Simulation summary

hybrid DFT (HSE06) gives Ge4RuP4 (space group No. 1) (-3% (001) biaxial strain) a frequency of the lowest Γ-point optical mode (negative values denote imaginary frequencies) of 142.1 cm⁻¹.
HSEsol gives Li3Ga (space group No. 225) (-1.2% (110) biaxial strain) a frequency of the lowest Γ-point optical mode (negative values denote imaginary frequencies) of 210.9 cm⁻¹.
DFT (PBEsol) gives NiPdZn2As2 (space group P-4m2) (+1.5% uniaxial strain along [100], other dimensions held) a frequency of the lowest Γ-point optical mode (negative values denote imaginary frequencies) of 66.20 cm⁻¹.
DFT (r2SCAN) predicts that ZnTe (space group No. 156) has a frequency of the lowest Γ-point optical mode (negative values denote imaginary frequencies) of 21.21 cm⁻¹, a direction-averaged lattice contribution to the thermal conductivity at room temperature of 14.61 W/(m K), a κ_ph(300 K) perpendicular to the c axis of 15.67 W/(m K), a κ_L,c(300 K) of 12.49 W/(m K) and a mean κ_lat of the monoisotopic crystal at room temperature of 15.11 W/(m K). When ZnTe (F-43m) is measured, the thermal conductivity is 0.18 W/(cm K) (300 K, lattice part).
SevenNet-l3i5 (machine-learned potential) gives W3Rh2Pt (space group P3m1) a frequency of the lowest Γ-point optical mode (negative values denote imaginary frequencies) of 37.54 cm⁻¹.
DFT (PBEsol) gives Sc2ZrIn (space group No. 123) a frequency of the lowest Γ-point optical mode (negative values denote imaginary frequencies) of 106.0 cm⁻¹.
DFT (PBEsol) gives CoCuSn8 (space group No. 21) (at the lattice parameters of CuPtSn8) a frequency of the lowest Γ-point optical mode (negative values denote imaginary frequencies) of 38.32 cm⁻¹.
rVV10 predicts that SnZnSe2 (space group No. 160) (under 4 GPa pressure) has a frequency of the lowest Γ-point optical mode (negative values denote imaginary frequencies) of 36.84 cm⁻¹.
hybrid DFT (HSE06) predicts that ordered Cs0.5Rb0.5VN2 (space group No. 216) (uniaxial [110] strain of +2%) has a frequency of the lowest Γ-point optical mode (negative values denote imaginary frequencies) of 69.61 cm⁻¹.
WC predicts that β-PtO2 (space group No. 58) (uniaxial [001] strain of -3%) has a frequency of the lowest Γ-point optical mode (negative values denote imaginary frequencies) of 177.7 cm⁻¹.
DFT (PBEsol) gives Hf2V3Cr (space group No. 166) a frequency of the lowest Γ-point optical mode (negative values denote imaginary frequencies) of 140.8 cm⁻¹.
SevenNet-0 (machine-learned potential) gives ZnHfN2 (space group P3m1) a frequency of the lowest Γ-point optical mode (negative values denote imaginary frequencies) of 81.33 cm⁻¹.